Relaxed structures from a DFT study of the aqueous cleavage of the Si-Si bond of SiH3-SiH3 (a cluster model of silicon) by OH⁻; 2 further explicit waters

They can include metastable forms and fragments. Learned potentials proposed many of the starting structures.

The reactants' complex (11 H, 3 O and 2 Si atoms, charge -1, singlet), relaxed in B3LYP-D4 in a continuum of water:
16
pbc="F F F"
Si -1.065 1.563 0.095
Si -1.938 -0.579 -0.305
O 2.118 -0.767 0.123
O 1.006 -0.981 2.441
O 1.322 -0.53 -2.321
H -0.457 1.645 1.449
H -2.163 2.565 0.018
H -0.035 1.923 -0.913
H -0.915 -1.638 -0.14
H -3.051 -0.844 0.647
H -2.484 -0.651 -1.686
H 3.034 -0.467 0.214
H 1.453 -0.87 1.523
H 0.563 -0.136 2.607
H 0.967 0.367 -2.401
H 1.646 -0.599 -1.349

The products' complex (11 H, 3 O and 2 Si atoms, charge -1, singlet), relaxed in B3LYP-D4 in a continuum of water:
16
pbc="F F F"
Si 1.817 1.123 0.017
Si -1.152 -1.195 1.574
O 0.673 0.79 -1.059
O 0.469 -1.563 -2.187
O -1.671 1.946 -1.039
H 3.021 1.789 -0.583
H 1.353 2.046 1.104
H 2.345 -0.094 0.716
H -2.163 -0.704 0.607
H -1.836 -1.959 2.649
H -0.188 -2.084 0.883
H -0.434 -0.045 2.174
H -0.767 1.494 -1.024
H 0.249 -2.184 -1.478
H -2.271 1.308 -0.626
H 0.555 -0.667 -1.727

An intermediate (11 H, 3 O and 2 Si atoms, charge -1, singlet), relaxed in B3LYP-D4 in a continuum of water:
16
pbc="F F F"
Si 0.595 0.885 -0.955
Si -1.086 1.36 0.622
O 0.692 -0.925 -0.363
O 1.38 -1.115 2.227
O -1.642 -2.21 -0.716
H 2.046 1.069 -0.622
H 0.456 2.404 -1.395
H 0.25 0.41 -2.336
H -2.288 1.89 -0.093
H -1.586 0.292 1.538
H -0.626 2.478 1.501
H 1.356 -1.425 -0.863
H 1.134 -1.041 1.261
H 2.078 -0.456 2.351
H -1.985 -1.885 -1.561
H -0.774 -1.731 -0.596

An intermediate (11 H, 3 O and 2 Si atoms, charge -1, singlet), relaxed in B3LYP-D4 in a continuum of water:
16
pbc="F F F"
Si 1.532 -1.801 -0.406
Si -1.696 -0.398 1.664
O -1.235 2.5 -0.297
O 1.048 -0.243 -0.112
O 1.182 1.996 -1.68
H 0.518 -2.545 -1.196
H 1.772 -2.536 0.862
H 2.793 -1.711 -1.177
H -1.924 -1.904 1.663
H -1.572 -0.205 3.169
H -3.15 0.029 1.516
H -0.417 2.418 -0.835
H 1.208 1.141 -1.185
H 0.175 -0.143 0.406
H 1.021 1.744 -2.602
H -1.257 1.658 0.209
